{"formula": "the aqueous cleavage of the Si-O bond of Si(OH)2-O in the ring Si(OH)2O(SiH2O)3 (a cluster model of SiO2) by H2F3⁻", "case": "3 further explicit waters, etchant at 1 mol/L, associative path", "xc": "B3LYP-D4/C-PCM", "remark": "this method missed its lab check", "Gibbs energy change at 25 °C on going from the structure at the foot of the ωB97M-V barrier to the one at its top [kJ mol⁻¹]": 55.5}
{"formula": "the aqueous cleavage of the Si-N bond of Si(NH2)3-NH2 (a cluster model of silicon nitride) by OH⁻", "case": "4 further explicit waters, etchant at 1 mol/L, associative path", "xc": "B3LYP-D4/C-PCM", "remark": "this method missed its lab check; ωB97M-V's Si-N barriers are far below those from measured etch rates", "Gibbs energy change at 25 °C on going from the structure at the foot of the ωB97M-V barrier to the one at its top [kJ mol⁻¹]": 68.7}
{"formula": "Si-N bond breaking by H2PO4⁻ (aqueous, SiO_xN_y cluster model Si(OSiH3)2(NH2)-NHSiH3)", "case": "3 added explicit waters, c(etchant) = 1 mol/L, along the associative path", "xc": "B3LYP-D4/C-PCM", "remark": "this method missed its lab check; probably overstates the barrier, as another protonated group would leave first; ωB97M-V's Si-N barriers are far below those from measured etch rates", "Gibbs energy change at 25 °C on going from the structure at the foot of the ωB97M-V barrier to the one at its top [kJ mol⁻¹]": 25.4}
{"formula": "Si-N cleavage reaction in the SiN_x wet etch by aqueous HF (model cluster SiF3-NHSiH3)", "case": "2 added explicit waters, c(etchant) = 1 mol/L, along the associative path", "xc": "B3LYP-D4/C-PCM", "remark": "this method missed its lab check; rough, as its top isn't a saddle; ωB97M-V's Si-N barriers are far below those from measured etch rates", "Gibbs energy change at 25 °C on going from the structure at the foot of the ωB97M-V barrier to the one at its top [kJ mol⁻¹]": 46.6}
{"formula": "aqueous cleavage of the Si-Cl bond of Si(SiH3)3-Cl (a cluster model of silicon after a halogen's etch) by HO2⁻ (keeping its O-O bond)", "case": "3 added explicit waters, c(etchant) = 1 mol/L, along the associative path", "xc": "B3LYP-D4/C-PCM", "remark": "this method missed its lab check; rough, as its top isn't a saddle", "Gibbs energy change at 25 °C on going from the structure at the foot of the ωB97M-V barrier to the one at its top [kJ mol⁻¹]": 25.2}
{"formula": "H3O⁺-mediated Si–O bond hydrolysis in Si(CH3)F2–OSiH3 (low-k SiCOH cluster model) in aqueous solution", "case": "3 added explicit waters, c(etchant) = 1 mol/L, along the associative path", "xc": "B3LYP-D4/C-PCM", "remark": "this method missed its lab check; probably too high, as the hydronium must stay beside the bond", "Gibbs energy change at 25 °C on going from the structure at the foot of the ωB97M-V barrier to the one at its top [kJ mol⁻¹]": 101.0}
{"formula": "Zr-O bond scission in Zr(OH)3-OSi(OH)3 (Zr silicate cluster model) by aqueous HF in the presence of H3O⁺", "case": "3 additional explicit water molecules, 1 M preassociated etchant, incoming ligand binds to the metal first", "xc": "B3LYP-D4/C-PCM", "remark": "this method missed its lab check; the metal has fewer neighbors than in many solids, so may react far more easily than its film; the metal may hold too few waters; ωB97M-V's barriers on metals are below measured ones; forms with a further bridge, which can be much lower, were left out", "Gibbs energy change at 25 °C on going from the structure at the foot of the ωB97M-V barrier to the one at its top [kJ mol⁻¹]": 69.2}
{"formula": "etch reaction of GeH(GeH3)(OH)-GeH3 with NH4⁺/HF2⁻ (germanium cluster model, Ge-Ge bond breaking, aqueous)", "case": "direct mechanism with no adduct intermediate, 3 additional explicit waters, preformed etchant complex at 1 mol/L", "xc": "B3LYP-D4/C-PCM", "remark": "this method missed its lab check; a lower path may exist; ωB97M-V's barriers for Ge and SiGe are far above those from measured etch rates", "Gibbs energy change at 25 °C on going from the structure at the foot of the ωB97M-V barrier to the one at its top [kJ mol⁻¹]": 154.9}
{"formula": "H3PO4-mediated Si–O bond scission in the SiO2 model cluster SiF3-OSiH3 in water", "case": "no further explicit waters, etchant at 1 mol/L, associative path", "xc": "B3LYP-D4/C-PCM", "remark": "this method missed its lab check", "Gibbs energy change at 25 °C on going from the structure at the foot of the ωB97M-V barrier to the one at its top [kJ mol⁻¹]": 54.1}
{"formula": "the aqueous cleavage of the Hf-O bond of HfF3-OHf(OH)3 (a cluster model of HfO2) by OH⁻", "case": "3 further explicit waters, etchant at 1 mol/L, hydrolysis", "xc": "B3LYP-D4/C-PCM", "remark": "this method missed its lab check; the metal has fewer neighbors than in many solids, so may react far more easily than its film; the metal may hold too few waters; ωB97M-V's barriers on metals are below measured ones; forms with a further bridge, which can be much lower, were left out", "Gibbs energy change at 25 °C on going from the structure at the foot of the ωB97M-V barrier to the one at its top [kJ mol⁻¹]": 61.9}
{"formula": "water-induced Si–O bond scission in aqueous Si(OH)2F-OSi(OH)3 (a molecular model of SiO2)", "case": "1 extra explicit H2O, pure water, associative mechanism", "xc": "B3LYP-D4/C-PCM", "remark": "this method missed its lab check", "Gibbs energy change at 25 °C on going from the structure at the foot of the ωB97M-V barrier to the one at its top [kJ mol⁻¹]": 80.9}
{"formula": "water-induced Ge–Si bond scission in aqueous Ge(SiH3)(OH)2-SiH3 (a molecular model of SiGe)", "case": "2 additional explicit water molecules, pure water, direct pathway without an adduct", "xc": "B3LYP-D4/C-PCM", "remark": "this method missed its lab check; ωB97M-V's barriers for Ge and SiGe are far above those from measured etch rates", "Gibbs energy change at 25 °C on going from the structure at the foot of the ωB97M-V barrier to the one at its top [kJ mol⁻¹]": 177.5}
{"formula": "NH3-assisted hydrolysis of the Ti–O bond in the TiO2 cluster model Ti(OH)3-OTi(OH)3 in aqueous solution", "case": "hydrolysis in 1 M etchant with 3 extra explicit solvent waters", "xc": "B3LYP-D4/C-PCM", "remark": "this method missed its lab check; B3LYP-D4 and ωB97M-V disagree, so the saddle may be misplaced; the metal has fewer neighbors than in many solids, so may react far more easily than its film; the metal may hold too few waters; ωB97M-V's barriers on metals are below measured ones; forms with a further bridge, which can be much lower, were left out", "Gibbs energy change at 25 °C on going from the structure at the foot of the ωB97M-V barrier to the one at its top [kJ mol⁻¹]": 62.0}
{"formula": "wet-etch step in which water cleaves the Sn-O bond of SnF3-OSi(OH)3 (cluster model of Sn silicate)", "case": "hydrolysis in pure water, 3 additional explicit water molecules", "xc": "B3LYP-D4/C-PCM", "remark": "this method missed its lab check; the metal has fewer neighbors than in many solids, so may react far more easily than its film; the metal may hold too few waters; ωB97M-V's barriers on metals are below measured ones; forms with a further bridge, which can be much lower, were left out", "Gibbs energy change at 25 °C on going from the structure at the foot of the ωB97M-V barrier to the one at its top [kJ mol⁻¹]": 74.8}
{"formula": "Al–Sb bond scission in AlCl2(H2O)-SbH2, a molecular model of AlSb, via acidic hydrolysis with H3O⁺ in water", "case": "hydrolysis in 1 M etchant with 3 extra explicit solvent waters", "xc": "B3LYP-D4/C-PCM", "remark": "this method missed its lab check; the metal has fewer neighbors than in many solids, so may react far more easily than its film; the metal may hold too few waters; ωB97M-V's barriers on metals are below measured ones", "Gibbs energy change at 25 °C on going from the structure at the foot of the ωB97M-V barrier to the one at its top [kJ mol⁻¹]": 62.3}
{"formula": "reaction in which H2O2 in water oxidizes the indium–arsenic bond of the InAs model cluster In(OH)2(H2O)-AsH2", "case": "without extra explicit H₂O, c(etchant) = 1 mol/L, stepwise oxidation route", "xc": "B3LYP-D4/C-PCM", "remark": "this method missed its lab check; B3LYP-D4 and ωB97M-V disagree, so the saddle may be misplaced; the metal has fewer neighbors than in many solids, so may react far more easily than its film; the metal may hold too few waters; ωB97M-V's barriers on metals are below measured ones", "Gibbs energy change at 25 °C on going from the structure at the foot of the ωB97M-V barrier to the one at its top [kJ mol⁻¹]": 83.5}
{"formula": "reaction in which H2O2 in water oxidizes the gallium–phosphorus bond of the GaP model cluster Ga(OH)2(H2O)-PH2", "case": "microsolvated with 1 extra H2O, 1 mol·L⁻¹ etchant, oxidation in several steps", "xc": "B3LYP-D4/C-PCM", "remark": "this method missed its lab check; B3LYP-D4 and ωB97M-V disagree, so the saddle may be misplaced; the metal has fewer neighbors than in many solids, so may react far more easily than its film; the metal may hold too few waters; ωB97M-V's barriers on metals are below measured ones", "Gibbs energy change at 25 °C on going from the structure at the foot of the ωB97M-V barrier to the one at its top [kJ mol⁻¹]": 66.5}
{"formula": "Si–O scission (cluster: Si(OSiH3)(CH3)2-OSiH3, model for: low-k SiCOH, etchant: aq. H3PO4 with H3O⁺)", "case": "extra explicit H2O: 3, etchant: 1 mol/L, preassociated, mechanism: associative", "xc": "B3LYP-D4/C-PCM", "remark": "this method missed its lab check", "Gibbs energy change at 25 °C on going from the structure at the foot of the ωB97M-V barrier to the one at its top [kJ mol⁻¹]": 88.2}
{"formula": "the aqueous cleavage of the Ge-H bond of GeH3-H by HF with H3O⁺", "case": "3 further explicit waters, etchant at 1 mol/L, its parts already together, direct path with no adduct", "xc": "B3LYP-D4/C-PCM", "remark": "this method missed its lab check; ωB97M-V's barriers for Ge and SiGe are far above those from measured etch rates", "Gibbs energy change at 25 °C on going from the structure at the foot of the ωB97M-V barrier to the one at its top [kJ mol⁻¹]": 132.2}
{"formula": "aqueous Ge(OGeH3)(OH)2-OGeH3 + OH⁻ reaction (Ge–O cleavage, GeO2 cluster model)", "case": "3 added explicit waters, c(etchant) = 1 mol/L, along the associative path", "xc": "B3LYP-D4/C-PCM", "remark": "this method missed its lab check", "Gibbs energy change at 25 °C on going from the structure at the foot of the ωB97M-V barrier to the one at its top [kJ mol⁻¹]": 30.2}
{"formula": "H3PO4-assisted hydrolysis of the Si–O bond in the SiO2 cluster model SiF3-OSi(OH)F2 in aqueous solution", "case": "3 added explicit waters, c(etchant) = 1 mol/L, along the associative path", "xc": "B3LYP-D4/C-PCM", "remark": "this method missed its lab check; a lower path may exist", "Gibbs energy change at 25 °C on going from the structure at the foot of the ωB97M-V barrier to the one at its top [kJ mol⁻¹]": 52.4}
{"formula": "aqueous cleavage of the Zn-O bond of Zn(OH)(H2O)2-OZn(OH)(H2O)2 (a cluster model of an oxide of In, Ga, Zn or Sn, such as IGZO or ITO) by Cl⁻", "case": "with 3 extra explicit water molecules and 1 M etchant, route where the new group first attaches to the metal", "xc": "B3LYP-D4/C-PCM", "remark": "this method missed its lab check; the metal has fewer neighbors than in many solids, so may react far more easily than its film; the metal may hold too few waters; ωB97M-V's barriers on metals are below measured ones; forms with a further bridge, which can be much lower, were left out", "Gibbs energy change at 25 °C on going from the structure at the foot of the ωB97M-V barrier to the one at its top [kJ mol⁻¹]": 50.9}
{"formula": "attack of two HF on the Si-C bond of Si(OH)2F-CH2SiH3 (cluster model for SiC or SiCO) in water", "case": "extra explicit H2O: 3, etchant: 1 mol/L, preassociated, mechanism: associative", "xc": "B3LYP-D4/C-PCM", "remark": "this method missed its lab check; B3LYP-D4 and ωB97M-V disagree, so the saddle may be misplaced", "Gibbs energy change at 25 °C on going from the structure at the foot of the ωB97M-V barrier to the one at its top [kJ mol⁻¹]": 173.7}
{"formula": "HF2⁻/NH4⁺ attack on the Si–N bond of Si(OSiH3)3–NHSiH3 (SiON cluster model) in water", "case": "extra explicit H2O: 3, etchant: 1 mol/L, preassociated, mechanism: associative", "xc": "B3LYP-D4/C-PCM", "remark": "this method missed its lab check; ωB97M-V's Si-N barriers are far below those from measured etch rates", "Gibbs energy change at 25 °C on going from the structure at the foot of the ωB97M-V barrier to the one at its top [kJ mol⁻¹]": 59.9}